Simulation summary

crystal  symmetry  system  theory  remark  highest zone-center phonon frequency [cm-1]
SrBa₄Te₅  R-3m, No. 166  uniaxially strained by +3.6% along [0001], zero transverse strain  DFT (PBEsol)  without LO-TO splitting  140
Co₃ScB₂  P6/mmm, No. 191  uniaxial strain ε = +3% along [11-20]  HSE06 hybrid DFT  without LO-TO splitting  658
CAsO₃  R-3m, No. 166  -  HSE06+D3  without LO-TO splitting  1587
Cd₃SeC₃  P-6m2, No. 187  -  DFT (PBEsol)  without LO-TO splitting  1421
GdTeSe₂O  P4/nmm, No. 129  -  r2SCAN meta-GGA  without LO-TO splitting  456
CaClI  C2/m, No. 12  P = 0.5 GPa  HSE06+D3  without LO-TO splitting  243
β-MoGe2  I4/mmm  -  DFT (PBEsol)  without LO-TO splitting  265
BaAsF  Cmcm, No. 63  -1% biaxial strain parallel to (001)  HSE06 hybrid DFT  without LO-TO splitting  250
Ti2Ni  I4/mmm  +2.4% biaxial strain in the (001) plane, other dimensions held  PET-OMAD-S (machine-learned potential)  without LO-TO splitting  298
ZnMg2  I4/mcm  -  vdW-DF-cx  without LO-TO splitting  292
CdZnBa₄As₄  Cm, No. 8  -  PET-OMat-S (machine-learned potential)  doubtful: this method may have relaxed the cell to another structure than the given one; without LO-TO splitting  177
Al₂Fe₇  P-3m1, No. 164  P = 6 GPa  MEAM (force field)  without LO-TO splitting  368